We ran PBEsol on Zr3PbO [Cmcm] and found that its average volume per atom is 18.2 Å3/atom.

When ordered CoS₀.₅Se₀.₅ [#122] is calculated with AM05, the lowest zone-centre optic mode frequency (negative when imaginary) is -119.4 cm-1.

We ran HSE06 on FePt2Pd6 [C2/m] (+4.5% shear strain between [001] and [010]) and found that its DOS within ~0.2 eV of E_F is 0.477 states/eV per atom, its spin polarization near the Fermi level is -48.18 % and its maximum site-projected spin moment is 3.826 μB.

We ran PBEsol+SOC on Ca₂HfMoO₆ [#225] and found that its DOS within ~0.2 eV of E_F is 0.412 states/eV per atom.

We ran HSE06 on Ba₂SrGaO [#123] and found that its enthalpy of formation is -1.19 eV atom⁻¹.

When MgCdZnSe₂S [#1] (P1 order with 50% unlike pairs) is calculated with SevenNet-l3i5 (machine-learned potential), the ΔE relative to the C2 configuration is -0.847 meV atom⁻¹.

When MnPtAl [#194] is calculated with BEEF-vdW, the elastic tensor component C13 is 56.24 GPa, the elastic tensor component C33 is 139.0 GPa, the elastic tensor component C44 is 27.47 GPa, the maximum site-projected spin moment is 3.646 μB, the polycrystalline Poisson's ratio ν (Hill average) is 0.326 and the longitudinal sound velocity v_l (polycrystalline) is 4.140 km/s.

We ran PBEsol on Sn2SSeTe2 [P1] and found that its m_e* is 0.10 m_0.